Simulation summary

gaseous MoBr(CO), name: bromo(carbonyl)molybdenum by G0W0@ωB97X-D3(BJ)//ωB97X-D3(BJ) (remark: not checked against measurements) -> E_B of occupied level 13 (numbered from the HOMO, degenerate levels grouped) 22.8 eV, E_B of occupied level 14 (numbered from the HOMO, degenerate levels grouped) 36.0 eV
gaseous As(NMe2)3, name: tris(dimethylamino)arsine by G0W0@ωB97X-D3(BJ)//ωB97X-D3(BJ) -> E_B of occupied level 13 (numbered from the HOMO, degenerate levels grouped) 14.9 eV, E_B of occupied level 14 (numbered from the HOMO, degenerate levels grouped) 15.3 eV, E_B of occupied level 15 (numbered from the HOMO, degenerate levels grouped) 15.7 eV, E_B of occupied level 16 (numbered from the HOMO, degenerate levels grouped) 16.0 eV, E_B of occupied level 17 (numbered from the HOMO, degenerate levels grouped) 16.0 eV, E_B of occupied level 18 (numbered from the HOMO, degenerate levels grouped) 18.0 eV
gaseous TaCl5(py), name: pentachloro(pyridine)tantalum by G0W0@ωB97X-D3(BJ)//ωB97X-D3(BJ) (remark: not checked against measurements) -> E_B of occupied level 13 (numbered from the HOMO, degenerate levels grouped) 14.2 eV, E_B of occupied level 14 (numbered from the HOMO, degenerate levels grouped) 15.0 eV, E_B of occupied level 15 (numbered from the HOMO, degenerate levels grouped) 15.8 eV, E_B of occupied level 16 (numbered from the HOMO, degenerate levels grouped) 17.1 eV, E_B of occupied level 17 (numbered from the HOMO, degenerate levels grouped) 17.3 eV, E_B of occupied level 18 (numbered from the HOMO, degenerate levels grouped) 18.9 eV
gaseous Mo(NtBu)2(NMe2), name: bis(tert-butylimido)(dimethylamido)molybdenum by G0W0@ωB97X-D3(BJ)//ωB97X-D3(BJ) (remark: not checked against measurements) -> E_B of occupied level 13 (numbered from the HOMO, degenerate levels grouped) 13.7 eV, E_B of occupied level 14 (numbered from the HOMO, degenerate levels grouped) 15.0 eV, E_B of occupied level 15 (numbered from the HOMO, degenerate levels grouped) 15.3 eV, E_B of occupied level 16 (numbered from the HOMO, degenerate levels grouped) 15.4 eV, E_B of occupied level 17 (numbered from the HOMO, degenerate levels grouped) 15.8 eV, E_B of occupied level 18 (numbered from the HOMO, degenerate levels grouped) 17.4 eV
gaseous WF4Cl, name: chlorotetrafluorotungsten by G0W0@ωB97X-D3(BJ)//ωB97X-D3(BJ) (remark: not checked against measurements) -> E_B of occupied level 13 (numbered from the HOMO, degenerate levels grouped) 16.8 eV, E_B of occupied level 14 (numbered from the HOMO, degenerate levels grouped) 17.0 eV, E_B of occupied level 15 (numbered from the HOMO, degenerate levels grouped) 17.3 eV, E_B of occupied level 16 (numbered from the HOMO, degenerate levels grouped) 17.5 eV, E_B of occupied level 17 (numbered from the HOMO, degenerate levels grouped) 17.9 eV, E_B of occupied level 18 (numbered from the HOMO, degenerate levels grouped) 18.0 eV
gaseous Co2(CO)8, name: dicobalt octacarbonyl by G0W0@ωB97X-D3(BJ)//ωB97X-D3(BJ) (remark: not checked against measurements) -> E_B of occupied level 13 (numbered from the HOMO, degenerate levels grouped) 16.4 eV, E_B of occupied level 14 (numbered from the HOMO, degenerate levels grouped) 17.1 eV, E_B of occupied level 15 (numbered from the HOMO, degenerate levels grouped) 19.0 eV, E_B of occupied level 16 (numbered from the HOMO, degenerate levels grouped) 19.5 eV, E_B of occupied level 17 (numbered from the HOMO, degenerate levels grouped) 20.0 eV, E_B of occupied level 18 (numbered from the HOMO, degenerate levels grouped) 35.0 eV
gaseous MnCl(CO)4, name: tetracarbonylchloromanganese by G0W0@ωB97X-D3(BJ)//ωB97X-D3(BJ) (remark: not checked against measurements) -> E_B of occupied level 13 (numbered from the HOMO, degenerate levels grouped) 19.5 eV, E_B of occupied level 14 (numbered from the HOMO, degenerate levels grouped) 19.8 eV, E_B of occupied level 15 (numbered from the HOMO, degenerate levels grouped) 20.2 eV, E_B of occupied level 16 (numbered from the HOMO, degenerate levels grouped) 23.7 eV, E_B of occupied level 17 (numbered from the HOMO, degenerate levels grouped) 35.6 eV
gaseous Mo(C4H6)(CO)3, name: (butadiene)tricarbonylmolybdenum by G0W0@ωB97X-D3(BJ)//ωB97X-D3(BJ) (remark: not checked against measurements) -> E_B of occupied level 13 (numbered from the HOMO, degenerate levels grouped) 17.3 eV, E_B of occupied level 14 (numbered from the HOMO, degenerate levels grouped) 17.7 eV, E_B of occupied level 15 (numbered from the HOMO, degenerate levels grouped) 18.3 eV, E_B of occupied level 16 (numbered from the HOMO, degenerate levels grouped) 18.5 eV, E_B of occupied level 17 (numbered from the HOMO, degenerate levels grouped) 21.1 eV, E_B of occupied level 18 (numbered from the HOMO, degenerate levels grouped) 23.6 eV